Computed values

CCSD(T)-corrected RPA+rSE//r2SCAN+rVV10 gives H2O/a-SiO2 (dried surface, strained exposed Si, 1.4 free OH nm⁻²) (molecular adsorption, coverage 0.69 nm⁻²) (remark: this method missed its lab check; one small patch, and a learned potential made the glass; the surface is metastable, as it has a lower form; at best metastable, as a reacted form is lower in r2SCAN+rVV10) an adsorption energy (negative if bound) of -1.03 eV.